Simulation summary

| Formula | Symmetry | Case | Theory | Remark | Result | experiment |
|---|---|---|---|---|---|---|
| monoclinic Ge2 P1 Sc6 Te3(010) surface | C2/m | 11.8-Å-thick slab | GGA-PBEsol | - | density of states within about 0.2 eV of the Fermi level 0.451 states/eV per atom | - |
| tetragonal Pb2 Pd1(100) surface | I4/mcm | 13.8-Å-thick slab | GGA-PBEsol | - | density of states within about 0.2 eV of the Fermi level 0.560 states/eV per atom | - |
| Cu5 Mg1 | - | (110) surface slab, slab thickness ca. 10 Å, Miller indices {311} referred to the underlying cubic lattice | GGA-PBEsol | - | density of states within about 0.2 eV of the Fermi level 0.348 states/eV per atom | - |
| WFe2Ni | I-4m2 | (100) surface, 5.4 Å film | r²SCAN | - | density of states within about 0.2 eV of the Fermi level 0.818 states/eV per atom; spin polarisation near the Fermi level -46.90 %; largest spin moment on one atom 3.082 μB | - |
| ScPt2In | Fm-3m | (110) surface, 9.2 Å film | r²SCAN | - | density of states within about 0.2 eV of the Fermi level 0.381 states/eV per atom | - |
| orthorhombic Mn1 Ta2 W1(100) surface | Pmma | 8.9-Å-thick slab | r2SCAN+rVV10 | - | density of states within about 0.2 eV of the Fermi level 0.753 states/eV per atom | - |
| Pt3Al | Pm-3m | (311) surface, 5.8 Å film | r²SCAN | - | density of states within about 0.2 eV of the Fermi level 0.618 states/eV per atom | - |
| BaLa2Co | R3m | (11-20) surface, 4.1 Å film | HSE | - | density of states within about 0.2 eV of the Fermi level 0.715 states/eV per atom | - |
| TaPt5 | - | (110) film, about 14 Å thick ({311} on the underlying cubic axes), with Ni for the outermost Pt | HISS | - | density of states within about 0.2 eV of the Fermi level 0.419 states/eV per atom | - |
| tetragonal Ni4 Rh5(101) surface | I4/mmm | 13.2-Å-thick slab | r2SCAN+rVV10 | - | density of states within about 0.2 eV of the Fermi level 1.186 states/eV per atom; spin polarisation near the Fermi level -29.70 %; largest spin moment on one atom 1.064 μB | - |
| monoclinic Hf1 Mo1 Se8 Sn2 | C2/m | 2D form, 2-layer slab | GGA-PBEsol | not the ground state | density of states within about 0.2 eV of the Fermi level 0.499 states/eV per atom; largest spin moment on one atom 0.000 μB | - |
| cubic Hf2 Mo1 Pd1(110) surface | Fm$\bar{3}$m | 6.9-Å-thick slab | mTASK | - | density of states within about 0.2 eV of the Fermi level 0.656 states/eV per atom | - |
| Mo1 V6 | - | (100) surface slab, around 9 Å thick, {332} surface in the parent cubic setting, substitutional Ta on the outermost V sites | BEEF-vdW | - | density of states within about 0.2 eV of the Fermi level 1.335 states/eV per atom | - |
| monoclinic ordered Sn$_{0.4}$Si$_{0.2}$Ge$_{0.4}$(010) surface | C2/m | 5.7-Å-thick slab | WC | - | density of states within about 0.2 eV of the Fermi level 0.422 states/eV per atom | - |
| hexagonal Ir3 Zn1 | P$\bar{6}$m2 | - | HSE12s | - | density of states within about 0.2 eV of the Fermi level 0.682 states/eV per atom; mean Fermi velocity 5.287 10⁵ m/s | - |
| tetragonal Mn1 Mo1 Ta2(110) surface | P4/mmm | 6.6-Å-thick slab | HSEsol | - | density of states within about 0.2 eV of the Fermi level 0.674 states/eV per atom; largest spin moment on one atom 3.814 μB | - |
| monoclinic Ga2 La3 Rh4 | C2/m | - | r²SCAN | - | density of states within about 0.2 eV of the Fermi level 0.585 states/eV per atom | - |
| Ga1 Mg1 Ru1 | - | (100) surface slab, ~10 Å thick, indexed on the ordered crystal's axes, outermost Ga replaced by Al | HISS | - | density of states within about 0.2 eV of the Fermi level 0.288 states/eV per atom | - |
| hexagonal Al3 Rh1 Sc3 Sn2(10$\bar{1}$0) surface | P$\bar{6}$2m | 12.0-Å-thick slab | r2SCAN+D3(BJ)+SOC | - | density of states within about 0.2 eV of the Fermi level 0.454 states/eV per atom | - |
| tetragonal Ag3 La4 Sn1(100) surface | I4/mmm | 13.5-Å-thick slab | HSE | - | density of states within about 0.2 eV of the Fermi level 0.787 states/eV per atom | - |
| tetragonal Pt4 Rh5(001) surface | I4/mmm | 7.7-Å-thick slab | r2SCAN+SOC | - | density of states within about 0.2 eV of the Fermi level 1.639 states/eV per atom | - |
| Al3 Co1 Nb2 | - | (10$\bar{1}$0) surface slab, ~13 Å thick, indexed on the ordered crystal's axes, outermost Al replaced by Ti | r²SCAN | - | density of states within about 0.2 eV of the Fermi level 0.502 states/eV per atom | - |
| tetragonal Al2 Ca1 Zn2(100) surface | I4/mmm | 6.1-Å-thick slab | GGA-PBEsol | - | density of states within about 0.2 eV of the Fermi level 0.591 states/eV per atom | - |
| PtSbSe | P213 | (001) surface, 6.3 Å film | r²SCAN | - | density of states within about 0.2 eV of the Fermi level 0.688 states/eV per atom | - |
| monoclinic Fe1 Ni4 Pd1 | C2/m | - | r²SCAN | - | density of states within about 0.2 eV of the Fermi level 0.731 states/eV per atom; spin polarisation near the Fermi level -62.24 %; largest spin moment on one atom 3.220 μB | - |
| Y2Rh2Zn | C2/c | (010) surface, 10.6 Å film | HSE | - | density of states within about 0.2 eV of the Fermi level 0.454 states/eV per atom | - |
| tetragonal Cu1 Mo1 | P4/mmm | - | HSE | - | density of states within about 0.2 eV of the Fermi level 0.595 states/eV per atom; mean Fermi velocity 6.596 10⁵ m/s | - |
| half-Heusler CaAuBi(110) surface | - | 4.8-Å-thick slab | GGA-PBEsol | - | density of states within about 0.2 eV of the Fermi level 0.199 states/eV per atom | - |
| Pt5NiGe3 | Amm2 | (010) surface, 11.5 Å film | WC | - | density of states within about 0.2 eV of the Fermi level 0.371 states/eV per atom | - |
| cubic Ir1 Mn3(111) surface | Pm$\bar{3}$m | 4.1-Å-thick slab | r²SCAN | - | density of states within about 0.2 eV of the Fermi level 0.528 states/eV per atom; spin polarisation near the Fermi level -27.16 %; largest spin moment on one atom 4.189 μB | - |
| Ag7Al | I4/mmm | (100) surface, 10.1 Å film | r2SCAN+SOC | doubtful | density of states within about 0.2 eV of the Fermi level 0.352 states/eV per atom | - |
| tetragonal Co2 Se2 Tl1 | I4/mmm | - | GGA-PBEsol | - | density of states within about 0.2 eV of the Fermi level 0.769 states/eV per atom; spin polarisation near the Fermi level 15.74 %; largest spin moment on one atom 0.729 μB | ordered moment = 0.46 μB (for Co, incommensurate helical structure, moments in ab-plane, neutron diffraction) |